Simulation summary

formula	space group	case	functional	result
Sn5SiGe6	P3m1	biaxially strained by -3% in the (0001) plane	MS-B86bl	density of states within about 0.4 eV of the Fermi level 0.091 states/eV per atom
PdSn3P4	Amm2	-	HSE06	density of states within about 0.4 eV of the Fermi level 0.195 states/eV per atom
Ni6Al5Pb	Cmmm	-	HSE06	density of states within about 0.4 eV of the Fermi level 0.275 states/eV per atom
MoFeGa	Imm2	parallel spin configuration	r2SCAN	density of states within about 0.4 eV of the Fermi level 0.653 states/eV per atom; spin polarisation near the Fermi level -11.91 %; largest spin moment on one atom 2.129 μB
Cr2O	Pbcn	same cell size and shape as Cr2N	LDA+U+SOC	density of states within about 0.4 eV of the Fermi level 1.090 states/eV per atom
Sc2VNiO6	P21/c	-	N12	density of states within about 0.4 eV of the Fermi level 0.454 states/eV per atom; spin polarisation near the Fermi level 8.23 %; largest spin moment on one atom 1.247 μB
ZrTi2Pd5	Imm2	-	HSE06	density of states within about 0.4 eV of the Fermi level 0.466 states/eV per atom
WTiMo2Te8	Imm2	+2.4% uniaxial strain along [010], other dimensions held	rev-vdW-DF2	density of states within about 0.4 eV of the Fermi level 0.500 states/eV per atom; energy relative to the unstrained cell 1.470 meV/atom; uniaxial stress, positive in tension 0.819 GPa